First-principles data

gaseous Ca(OH)2⁻, doublet, anion of: dihydroxocalcium
functional: ωB97X-D3(BJ)
distance between the central Ca atom and a coordinating O atom: 2.070 Å
angle subtended at Ca by two O atoms: 127 degrees